Task: estimate the HSE06 result for the (010) surface of CsHClF (space group Ima2) (6.9 Å film).
Answer: CBM depth below vacuum 1.34 eV

Task: estimate the PBE result for AlB₂P₃(112̄0) surface (space group P3m1) (3.4 Å slab).
Answer: CBM depth below vacuum 4.13 eV

Task: estimate the r2SCAN result for wolframite-type ScTaO₄(010) surface (11.3 Å slab).
Answer: CBM depth below vacuum 2.77 eV

Task: estimate the PBEsol result for the (010) surface of Cd5SeTe4 (space group R3m) (4.6 Å film).
Answer: CBM depth below vacuum 3.54 eV

Q: What does LDA give for an ultrathin sheet of ScSbSeTe₂ (space group R3m) (1-layer-thick film) (remark: doubtful)?
A: The CBM depth below vacuum is 3.67 eV.

Q: What does HSE06@PBE give for wurtzite ZnO(101̄0) surface (11.2 Å slab)?
A: The CBM depth below vacuum is 4.78 eV.
In experiments on it, the electron affinity is 4.6 eV (single crystal, (10-10) face, sputtered and annealed, extrapolated to time zero after annealing, ARUPS).

Q: What does PBE give for Al₂GaB₃N₃P₃(101̄0) surface (space group P31m) (9.6 Å slab)?
A: The CBM depth below vacuum is 3.53 eV.

Task: estimate the LDA result for a sheet of In2TeSe (space group Cm) (1 layer).
Answer: CBM depth below vacuum 4.30 eV